First-principles data

Crystal	Space group	Case	Theory	Remark	Result
[Ru(OH)₃(H₂O)₃]⁺(aq) = [Ru(OH)₄(H₂O)₂](aq) + H⁺(aq)	-	-	ωB97M-V/SMD//B3LYP-D4 with 12 explicit outer waters	this method missed its lab check; the method's mean absolute error on like measurements is 1.6 log units	−log Ka at 25 °C 2.7; standard Gibbs free energy change for the reaction at 25 °C 15.3 kJ mol⁻¹
complex formation equilibrium [In(H₂O)₆]³⁺ + C₆H₁₅NO₃ ⇄ [In(C₆H₁₅NO₃)(H₂O)₃]³⁺ + 3 H₂O in aqueous medium	-	ligand, in any protonation state: triethanolamine	r2SCAN-D4/SMD//B3LYP-D4 with no outer waters	the same calculation in ωB97M-V/SMD missed its lab check; the method's mean absolute error on like measurements is 8.8 log units	log10 of the complex formation constant at 25 °C 12.8
c-Si	-	substitutional Ga adjacent to substitutional Ge, charge -1, atom: Si with 3 Si at 2.34 to 2.35 Å and 1 Ga at 2.38 Å, 2.4 Å from the defect	r2SCAN ΔSCF	such values missed their lab check; one k-point can split like atoms by about 0.3 eV; the frozen core may make Si's shifts 10 to 20% too large	Si 2p core-level binding energy shift from the defect-free crystal -0.72 eV; initial-state Si 2p binding-energy shift with respect to the pristine crystal -0.69 eV; final-state contribution to the Si 2p core-level shift relative to the perfect crystal -0.03 eV
hexagonal Ru	P6₃/mmc	free-standing 0.7 nm thick (10-10) film, 6 atomic layers, both faces Ru-terminated and cut 0.78 Å above the next layer, 300 K, current along [0001]	PBEsol on rescaled r2SCAN geometries	not checked against measurements; functionals differ widely on its moments	Sharvin conductance per unit width with EF shifted by -0.2 eV 11.9 G₀/nm; Sharvin conductance per unit width with EF shifted by -0.1 eV 11.8 G₀/nm; Sharvin conductance per unit width with EF shifted by +0.1 eV 10.7 G₀/nm; Sharvin conductance per unit width with EF shifted by +0.2 eV 9.77 G₀/nm
abstraction reaction NbI₅ + H → NbI₄ + HI in the gas phase	-	-	ωB97M-V on a saddle from the learned potential OrbMol-v2	not checked against measurements; DFT didn't confirm this saddle	TS electronic energy relative to isolated reactants (doublet surface) 15.3 kJ mol⁻¹
amorphous Al₂O₃ on amorphous InGaZnO₄	-	interface 1	TASK	one small model of the interface; the same calculation in HSE06 missed its lab check	valence band offset, EV(a-InGaZnO₄) − EV(a-Al₂O₃) -0.29 eV; height of the amorphous Al₂O₃ conduction band edge above that of amorphous InGaZnO₄ 3.94 eV
the aqueous equilibrium [Co(H2O)6]²⁺ + C2H6O7P2²⁻ ⇌ [Co(C2H6O7P2)(H2O)4] + 2 H2O	-	ligand, in any protonation state: 1-hydroxyethane-1,1-diphosphonate	LC-ωPBE-D3(BJ)/SMD//B3LYP-D4 with no outer waters	the same calculation in ωB97M-V/SMD missed its lab check; the method's mean absolute error on like measurements is 8.8 log units	log10 of the complex formation constant at 25 °C 14.7
wurtzite AlN	P63mc	Si on N's site, net spin 3 μB at charge +2 and 2 μB at charge +1	HSE06	the spin is unsure; such values missed their lab check	emission FWHM at 0 K for electron capture in charge state +2 0.52 eV; emission linewidth at 0 K for hole capture by the +1 charge state 0.49 eV
the gas-phase ligand exchange RhCl3 + AlI3 → RhCl2I + AlClI2	-	-	PW6B95-D3(BJ)//ωB97X-D3(BJ)	not checked against measurements; a ground state's spin is unsure	ΔH_rxn at 298 K -74.7 kJ mol⁻¹
gas-phase reaction SiCl2I2 → SiCl2I + I	-	-	ωB97M-V//PBE0-D3(BJ)	-	enthalpy of reaction at 298 K 283.0 kJ mol⁻¹
zinc-blende AlSb	-	O replacing Sb, charge -1, O relaxed off the site, no free-carrier scattering, 1e20 defects/cm³, 300 K, relaxation-time approximation	HSE06 (partly with r2SCAN force constants) + T-matrix and Boltzmann transport	the same calculation in r2SCAN missed its lab check on dopants that give free carriers; the defect's scattering is probably a little low	vibrational frequency below which modes carry 50% of the phonon heat flux 1.4 THz; MFP below which phonons contribute 50% of the lattice thermal conductivity 42 nm
2H-WSe₂	-	Au replacing W	r2SCAN+rVV10 with HSE06 band edges	spin-orbit coupling matters here, and is left out; less sure for a partly filled d or f shell	(+/0) level relative to the valence band maximum 0.30 eV; (+/0) level's depth below the conduction band minimum 1.21 eV; (0/-) level relative to the valence band maximum 0.89 eV; (0/-) level's depth below the conduction band minimum 0.62 eV